crystal	space group	method	direction-averaged plasma frequency [eV]
Cu3GeS4	No. 121	r2SCAN, from the Fermi surface	2.90
Sc2InN	No. 194	r2SCAN, from the Fermi surface	4.26
SnTaS2	No. 194	r2SCAN+rVV10, from the Fermi surface	4.32
Pd4Cu3	No. 12	r2SCAN, from the Fermi surface	4.01
half-Heusler magnesium silver antimonide	-	r2SCAN, from the Fermi surface	2.51
CaAu2Si	No. 63	r2SCAN, from the Fermi surface	5.17
Ti2ON	No. 166	r2SCAN, from the Fermi surface	6.02
Pt5GaP	No. 123	r2SCAN, from the Fermi surface	2.95
Pt2ZnGa2	No. 164	r2SCAN+rVV10, from the Fermi surface	6.67
AcNiZn2	No. 63	r2SCAN, from the Fermi surface	4.10
Mo5Ge3	I4/mcm	r2SCAN, from the Fermi surface	3.11
Th2Sb3Se	P4mm	r2SCAN, from the Fermi surface	4.59
NbPd2	No. 71	r2SCAN, from the Fermi surface	5.99
Nb4Re2N	No. 227	r2SCAN, from the Fermi surface	2.59
Li2Pt3Ge	No. 212	r2SCAN, from the Fermi surface	3.72
CaIn5O8	No. 166	r2SCAN, from the Fermi surface	3.03